First-principles data

HSE06 hybrid DFT gives Ga4Ge3O12 in Pnma, No. 62 a calculated least direct gap of 4.13 eV, a calculated band gap with spin-orbit coupling of 3.99 eV, a density of 5.20 g/cm³ and an energy above competing phases of 117 meV/atom. r2SCAN meta-GGA predicts that Mo3(P2O7)2 in P-1, No. 2 has a calculated least direct gap of 1.91 eV and a calculated band gap with spin-orbit coupling of 1.89 eV. HSE06 hybrid DFT gives Th2N2Te in I4/mmm, No. 139 a calculated least direct gap of 2.38 eV. HSE06 hybrid DFT gives Ca2BiNbO6 in R3, No. 146 a calculated least direct gap of 4.19 eV and a calculated band gap with spin-orbit coupling of 3.61 eV. HSE06 hybrid DFT predicts that MgInAl2AsSe4 in P1, No. 1 has a calculated least direct gap of 2.74 eV and a calculated band gap with spin-orbit coupling of 2.63 eV. HSE06 hybrid DFT predicts that vaterite-type YBO3 in C2/c has a calculated least direct gap of 7.20 eV. r2SCAN+U gives AgMnF6 in P-1 a calculated least direct gap of 0.66 eV. vdW-DF-cx predicts that Sr4AsI5 in P2/m, No. 10 has a calculated least direct gap of 1.79 eV.